Q: What does rigid-ion Morse (force field) give for cubic BaSnO3 [Pm-3m] (+2.4% biaxial strain in the (110) plane, other dimensions held) (remark: without LO-TO splitting)?
A: The highest Γ-point phonon frequency is 628 cm^-1.
Measurements on BaSnO3 (cubic perovskite, Pm-3m) find a highest zone-centre phonon of 723 cm⁻¹ (single crystal, LO3 mode, flux-grown, far-IR spectroscopy).

Q: What does GFN1-xTB (tight binding) give for Al3P2As [P3m1] (+2.25% biaxial strain in the (10-10) plane) (remark: without LO-TO splitting)?
A: The highest Γ-point phonon frequency is 387 cm^-1.

Q: What does DFT-PBEsol give for Cr$_3$TaCN$_3$ [P3m1] (+1.6% strain applied along the [0001] axis) (remark: without LO-TO splitting)?
A: The highest Γ-point phonon frequency is 735 cm^-1.

Task: estimate the DFT (LDA) result for Zn$_2$GeSe$_3$ [P3m1] (remark: without LO-TO splitting).
Answer: highest Γ-point phonon frequency 237 cm^-1

Q: What does DFT (LDA) give for LuYO$_3$ [P3m1] (lattice fixed to that of LaYO$_3$) (remark: without LO-TO splitting)?
A: The highest Γ-point phonon frequency is 480 cm^-1.

Task: estimate the PET-MAD-S 1.6 (machine-learned potential) result for Hf$_2$Si$_3$Ge$_5$ [I$\bar{4}$m2] (remark: without LO-TO splitting).
Answer: highest Γ-point phonon frequency 373 cm^-1

Task: estimate the SevenNet-0 (machine-learned potential) result for ScCuFe$_2$S$_4$ [P4/mmm] (remark: without LO-TO splitting).
Answer: highest Γ-point phonon frequency 377 cm^-1

Task: estimate the DFT-PBEsol result for a two-dimensional structure of SnSe$_2$ (+6% in-plane biaxial strain) (remark: without LO-TO splitting).
Answer: highest Γ-point phonon frequency 231 cm^-1